Computed values

Q: What does rev-vdW-DF2//r2SCAN+rVV10 give for the reaction O-H* + MoO2Br2 → O-MoO2Br* + HBr on a-Al2O3 (7.2 OH/nm²) (in-plane cell area 1.11 nm²) (remark: not checked against measurements; one patch of a glass that a learned potential made; other bonds change too; the slab has a lower form)?
A: The reaction energy from the separated reactants to the adsorbed products is -1.25 eV, the reaction energy to the fully separated products, referenced to the separated reactants is -0.80 eV and the desorption energy of the gaseous by-product is 0.45 eV.

Q: What does ωB97M-V//ωB97X-D3(BJ) give for the reaction ZnCl(NC4H8)(g) → ZnCl(g) + NC4H8(g) (ligand: pyrrolidino) (remark: not checked against measurements)?
A: The dissociation energy at 0 K is 2.79 eV.

Task: estimate the ωB97M-V//ωB97X-D3(BJ) result for gaseous ZnEtBr (name: bromo(ethyl)zinc).
Answer: Zn 4s component of the MO hosting the attached electron after geometry relaxation of the anion 46 %, C 2p component of the MO hosting the attached electron after geometry relaxation of the anion 14 %, Br 4p component of the MO hosting the attached electron after geometry relaxation of the anion 8 %, C 2s component of the MO hosting the attached electron after geometry relaxation of the anion 5 %, contribution from outside the free atoms' occupied shells to the extra electron's orbital in the optimised anion 26 % and r_rms of the extra electron's orbital in the relaxed anion 2.3 Å

Task: estimate the r2SCAN molecular dynamics result for one impact of a neutral 25 eV Ar atom on rearranged amorphous Si3N4 with NH2 and NH groups (incident along the normal, aimed at a point 0.1 Å from the highest Si atom, on a line that passes 0.60 Å from H 0.7 Å above the top and 0.66 Å from N at the top, slab at 0 K) (remark: the total energy wasn't well conserved; one trajectory, not a mean; a learned potential made the glass).
Answer: maximum recoil energy Er,max of Si slab atoms 0.96 eV, maximum recoil energy Er,max of N slab atoms 10.80 eV and maximum recoil energy Er,max of H slab atoms 2.95 eV

Q: What does r2SCAN give for a Si dangling bond (backed by two Ge and one Si) near the interface of HfO2/SiO2 on Si0.75Ge0.25(001) strained to Si (0.6 Å into the Si0.75Ge0.25 from interface 4, the lower (001) face of Si0.75Ge0.25 against SiO2, total charge 0, reaction: Si• + H2O → Si-OH + H) (remark: one path at one site in one model; the released atom ends up bonded, not free; may include a change elsewhere in the stack; not checked against measurements)?
A: The relative energy of the initial state (zero: separated neutral dangling bond and H2O gas molecule) is -0.04 eV, the ΔETS vs. DB⁰ + H2O(g) is 1.09 eV and the relative energy of the final state (zero: separated neutral dangling bond and H2O gas molecule) is -0.15 eV.

Task: estimate the ωB97M-V//ωB97X-D3(BJ) result for the gas-phase dissociation Co(MeCp)H⁻ → CoH + MeCp⁻ (remark: not checked against measurements).
Answer: dissociation energy at 0 K 2.54 eV

Q: What does PBEsol ΔSCF on r2SCAN+rVV10 geometries give for a C atom (in C8H8O2Ru; bonded to O and Ru; one of 2 alike) of the adsorbed product of the step Ru(chd)(CO)3 → Ru(chd)(CO)2* + CO (chd = 1,3-cyclohexadiene) on hydroxylated monoclinic HfO2(-111), with 2.3 terminal OH and 2.3 bridging OH per nm² (coverage 0.76 per nm²) (remark: not checked against measurements; the product may have lower forms)?
A: The core-level C 1s binding-energy shift (relative to C bonded to O and Ru in gaseous Ru(chd)(CO)3) is -1.23 eV.

Q: What does HSE06+rVV10 on r2SCAN+rVV10 geometries give for single Ta atom on freestanding 1H-MoS2 monolayer with two adjacent S column vacancies (four S atoms missing) (adsorption configuration, supercell of 77 atoms excluding the adatom)?
A: The highest occupied level relative to vacuum on the atom side is -5.67 eV and the lowest unoccupied molecular orbital (LUMO) energy with respect to the vacuum on the atom's side of the sheet is -4.76 eV.

Q: What does HSE06 on r2SCAN geometries give for an O atom (bonded to 4 Ga; 3.58 Å from the defect) at an O vacancy holding one H (charge -1; as H on metal; the missing O was bonded to 2 Ga and 1 Zn; nearest metals Ga at 1.2 Å, Ga at 1.8 Å, Zn at 2.5 Å, Ga at 3.3 Å and Ga at 3.3 Å) in a-Ga-Zn-O (cation ratio Ga:Zn = 5:1) (remark: such values missed their lab check; a learned potential made the glass; metals trap two of the electrons, and in HSE06 such forms are almost never as stable as charge +1; the sign means little, as η is near 1)?
A: The C_Q(¹⁷O) is 1.35 MHz.

Q: What does LAK ΔSCF on r2SCAN geometries give for an O atom (of a hydroxyl; neighbours Zn at 2.08 Å (which has 4 O), Zn at 2.13 Å (4 O), In at 2.17 Å (5 O); H at 0.971 Å; 0.97 Å from the defect) at interstitial H (charge -1; as a hydroxyl; nearest metals Zn at 2.5 Å, In at 2.6 Å, Zn at 2.6 Å, In at 3.0 Å and Zn at 3.0 Å) in InGaZnO4 in a low-density amorphous state at 4.75 g/cm³ (remark: a learned potential made the glass; it may ionize in a larger cell; metals trap two of the electrons, and in HSE06 such forms are almost never as stable as charge +1; without the cell's charged background, about 0.2 eV higher per unit of positive charge)?
A: The O 1s chemical shift in binding energy, referenced to the average of all O sites in the defect-free film is 1.76 eV.

Task: estimate the harmonic free energies on RPBE//rev-vdW-DF2 result for the Cl adatom layer on the NiSi (010) facet with mixed nickel/silicon termination (axis convention b < a < c) (slab cell with a surface area of 1.16 nm²) (remark: not checked against measurements; rough, and ignores reactions).
Answer: equilibrium coverage at 200 °C and 10 Pa Cl2 6.9 per nm², equilibrium coverage at 300 °C and 10 Pa Cl2 6.9 per nm² and equilibrium coverage at 400 °C and 10 Pa Cl2 6.9 per nm²

Task: estimate the ωB97M-V//ωB97X-D3(BJ) result for the gas-phase dissociation PdCl2⁺ → PdCl + Cl⁺ (remark: not checked against measurements).
Answer: dissociation energy at 0 K 4.45 eV

Task: estimate the HSE06 result for wurtzite AlN with Gd on 4.17% of the cation sites (stress-free, one quasi-random Al46Gd2N48 cell, single domain) (remark: the same calculation in r2SCAN+rVV10 missed its lab check).
Answer: piezoelectric coefficient d33 6.0 pm/V, piezoelectric coefficient d31 -2.5 pm/V, piezoelectric coefficient d15 -3.1 pm/V and film piezoelectric modulus d33,f under substrate clamping, along c 4.42 pm/V

Q: What does PBE0-D3(BJ)/SMD//B3LYP-D4 with no outer waters give for the aqueous equilibrium [Cu(C2H8N2)(H2O)3]²⁺ + C2H8N2 ⇌ [Cu(C2H8N2)2(H2O)2]²⁺ + H2O (ligand, in any protonation state: ethylenediamine) (remark: the same calculation in ωB97M-V/SMD missed its lab check; the method's mean absolute error on like measurements is 8.8 log units)?
A: The log10 of the stability constant at 25 °C is 16.0.

Q: What does PBEsol ΔSCF on r2SCAN+rVV10 geometries give for a surface Co atom (bonded to 7 Si, and to Cl of the adsorbate; 0.5 Å below the adsorbate-free surface's top heavy atom) beside reacted SiH2Cl2 (split into ClH2Si (on Co and Si) and Cl (on Co and Si)) on bare CoSi2(111), ending in a Si-Co-Si trilayer (coverage 0.91 per nm²) (remark: its lab check passed, but had no case like this; other products may be lower)?
A: The Co 2p3/2 chemical shift referenced to the substrate's own Co 2p3/2 line is -0.28 eV.

Task: estimate the r2SCAN result for a Zn atom (neighbours O at 1.93, 2.12 and 2.18 Å; H at 1.56 Å; nearest metal Ga at 3.01 Å; 1.56 Å from the defect) at interstitial H (charge -1; as H on metal; nearest metals Zn at 1.6 Å, Ga at 2.6 Å, Ga at 2.7 Å, Ga at 3.1 Å and Ga at 3.1 Å) in a-In–Ga–Zn–O with cation ratio In:Ga:Zn = 2:3:1 (remark: such values missed their lab check; a learned potential made the glass; usually not the lowest form at this charge).
Answer: ⁶⁷Zn NMR quadrupolar coupling parameter C_Q -41.4 MHz and quadrupolar asymmetry 0.42